DFT-r2SCAN run on 4H-carborundum, P–Mg defect pair (P_{C}–Mg_{Si}), 4H polytype, charge -1, C3v symmetry, local vibrational mode: the 3rd highest of 5, mostly of atoms other than the defect's Mg, 2-fold degenerate, in a phonon gap finished: share of the mode's kinetic energy (on a C 2.57 Å from the defect's Mg) = 0.20, share of the mode's kinetic energy (on a C 2.04 Å from the defect's Mg, the highest in share of 3 such) = 0.16, share of the mode's kinetic energy (on a C 2.04 Å from the defect's Mg, the 2nd highest in share of 3 such) = 0.14, share of the mode's kinetic energy (on a C 2.04 Å from the defect's Mg, the 3rd highest in share of 3 such) = 0.13, share of the mode's kinetic energy (on the defect's Mg) = 0.09, share of the mode's kinetic energy (on a nearby Si, the higher in share of 2 such) = 0.03
DFT-r2SCAN run on wurtzite GaN (P63mc), Sc on Ga's site next to interstitial Be, charge +2, Cs symmetry, local vibrational mode: the 5th highest of 7, in a phonon gap finished: share of the mode's kinetic energy (on a Ga 2.29 Å from the defect's Be) = 0.04, angle of the motion from the c axis (for the defect's Be) = 35 degrees
DFT-r2SCAN run on ZB indium(III) phosphide, Si–Mg defect pair (Si_{In}–Mg_{In}), charge 0, Cs symmetry, local vibrational mode: the 10th highest of 12 found about its light atoms, in a phonon gap (remark: further local modes may be missing) finished: share of the mode's kinetic energy (on a P 2.28 Å from the defect's Si) = 0.02, share of the mode's kinetic energy (on a nearby In) = 0.02, share of the mode's kinetic energy (on a P 2.51 Å from the defect's Mg, the lower in share of 2 such) = 0.02, angle of the motion from a ⟨110⟩ direction (for the defect's Si) = 11 degrees
DFT-r2SCAN run on sapphire (aluminium oxide), Ga–C defect pair (Ga_{Al}–C_{Al}), charge +3, C1 symmetry, local vibrational mode: the 3rd highest of 3, mostly of atoms other than the defect's C finished: share of the mode's kinetic energy (on an O 1.30 Å from the defect's C, the higher in share of 2 such) = 0.34, share of the mode's kinetic energy (on an O 1.30 Å from the defect's C, the lower in share of 2 such) = 0.33, share of the mode's kinetic energy (on an O 1.29 Å from the defect's C) = 0.33